First-principles data

| Compound | Space group | Case | expt. | Theory | Result |
|---|---|---|---|---|---|
| K4Te3S3 | P1 | - | - | a fit to the RPA's screening (on r²SCAN's bands) | inverse range of the screening 1.13 Å⁻¹ |
| Ti2VO6 | Pmn21 | - | - | r²SCAN+U | volume 10.3 Å³/atom |
| ScGa3O6 | R3 | - | - | r²SCAN | formation energy -2.47 eV/atom |
| SnGeSeS | R3m | - | - | strained cells' levels (r²SCAN, without spin-orbit coupling) | electrons' deformation potential 2.6 eV |
| CaB2O4 | P6/mcc | - | - | r²SCAN | net magnetic moment 0.00 μB/atom |
| Ag2Ti2VO6(PO4) | Pna21 | - | - | HSE06 | calculated band gap 3.56 eV |
| HgAlSbTe | R3m | - | - | r²SCAN | shear modulus 22 GPa; Young's modulus 57 GPa |
| ZrTiIr4Zn2 | P4/mmm | - | - | r²SCAN | density 14.52 g/cm³; energy above competing phases 7 meV/atom; cohesive energy 5.99 eV/atom; states at Fermi level 0.08 per eV per atom |
| PrRu4B4 | P42/n | (100) surface | - | r²SCAN | surface energy 2.29 J/m2 |
| Tl2MgNiAl4F18 | P-1 | - | - | r²SCAN | bulk modulus 56 GPa |
| BiGeSbO5 | Cc | - | - | HSE06 | calculated least direct gap 4.02 eV |
| V2O5 | P21/m | temperature: 300 | V2O5 (Pmmn): thermal conductivity = 4.4 W/(m K) (298 K) | Boltzmann equation in PET-MAD, on a structure that the potential relaxed and DFT didn't | mean lattice thermal conductivity at 300 K by the Boltzmann equation in a learned potential 4.36 W/(m K); lattice thermal conductivity in its best direction at 300 K by the Boltzmann equation in a learned potential 7.44 W/(m K); mean lattice thermal conductivity with one isotope of each element at 300 K by the Boltzmann equation in a learned potential 4.37 W/(m K); mean width of the phonons, as a share of their frequency, at 300 K by the Boltzmann equation in a learned potential 3.50 %; share of the lattice thermal conductivity that is tunnelling between modes at 300 K by the Boltzmann equation in a learned potential 12.00 %; share of the heat-carrying phonons' scattering that is by four-phonon collisions at 300 K by the Boltzmann equation in a learned potential 7.0 % |
| Mn4Al3Si5 | C2 | - | - | r²SCAN | formation energy -0.21 eV/atom |
| (NO)(AsF6) | Pa-3 | - | - | r²SCAN+rVV10 | energy above competing phases -72 meV/atom |
| MgBe4Se4S | R3m | - | - | r²SCAN+rVV10 | shear modulus 41 GPa; Young's modulus 104 GPa |
| spinel MgGa2O4 | - | - | - | HSE06 | density-of-states mass of the electrons in HSE06 0.31 mₑ; complexity factor of the electrons in HSE06 1; electron mass in HSE06, in the lightest direction 0.31 mₑ; electron mass in HSE06, in the heaviest direction 0.31 mₑ; least vertical distance from the electrons' band to the next, near its edge, in HSE06 2.88 eV; assured complexity factor of the electrons in HSE06 1 |